DFT results

Q: What does r2SCAN+rVV10 give for a surface O atom (bonded to Hf, and to Mo of the adsorbate; 2.2 Å below the adsorbate-free surface's top heavy atom) beside reacted MoO2Cl2 (split into ClMoO2 (on Hf and O) and Cl (on Hf)) on F-terminated amorphous HfO2 (6.7 F nm⁻²) (0.84 nm⁻² coverage) (remark: one small patch, and a learned potential made the glass; the surface is metastable, as it has a lower form; other products may be lower)?
A: The bond length O-Hf is 2.21 Å and the bond length O-Mo (to the adsorbate) is 1.74 Å.